Computed values

crystal, space group, method, relative total energy (C2 phase taken as zero) [meV atom⁻¹]
stishovite (silica), No. 136, PBE+D3(BJ), -2.22